In2GaB2AlAs6 in Cm by DFT-PBEsol -> heat of formation 0.0 eV atom⁻¹
SrPd2Ge2 in I4/mmm by DFT-PBEsol -> heat of formation -0.7 eV atom⁻¹
ZrPtSi2 in Pmn2_1, No. 31 by DFT-PBE -> heat of formation -0.7 eV atom⁻¹
Hf4TiSnS12 in P-1, No. 2 by r2SCAN+rVV10 (remark: doubtful: it includes the strain energy of another functional's geometry) -> heat of formation -1.6 eV atom⁻¹
PbCdTe2 in R3m, sheet, 1 layer by vdW-DF-cx (remark: doubtful: it includes the strain energy of another functional's geometry) -> heat of formation 0.0 eV atom⁻¹
CuYOS in R3m by WC (remark: doubtful: it includes the strain energy of another functional's geometry) -> heat of formation -1.9 eV atom⁻¹
Ca2Mg2CdCuS6 in P31m, No. 157 by BLYP -> heat of formation -1.3 eV atom⁻¹
Sb4SeS2Te3 in Cm, No. 8 by DFT (LDA) (remark: doubtful: it includes the strain energy of another functional's geometry) -> heat of formation 0.0 eV atom⁻¹
HfSnS2Se2 in Pm, No. 6, free-standing 2D crystal, 1L by DFT-PBE (remark: doubtful: it includes the strain energy of another functional's geometry) -> heat of formation -0.9 eV atom⁻¹
ReWS4 in Pm, No. 6 by DFT-PBE (remark: doubtful: it includes the strain energy of another functional's geometry) -> heat of formation -0.5 eV atom⁻¹
Pb6Zn2Se3Te5 in Amm2, No. 38 by SevenNet-0 (machine-learned potential) -> heat of formation -0.4 eV atom⁻¹
SnSi3 in Pmn2_1, No. 31 by DFT-PBEsol -> heat of formation 0.1 eV atom⁻¹